We ran r2SCAN on an O atom (bonded to 3 In and 1 Zn; 3.02 Å from the defect) at interstitial H (charge -1; as H on metal; nearest metals In at 1.9 Å, In at 2.0 Å, Ga at 2.7 Å, Ga at 2.8 Å and Zn at 3.0 Å) in amorphous InGaZnO4 (cooled at 3 K/ps) (remark: not checked against measurements; a learned potential made the glass; usually not the lowest form at this charge; without the cell's charged background, about 0.2 eV higher per unit of positive charge; with the core hole its sign may differ) and found that its initial-state oxygen 1s core-electron binding energy minus its mean value in the film without defects is 0.05 eV and its initial-state chemical shift of the O 1s XPS binding energy from the same atom's defect-free value is -0.23 eV.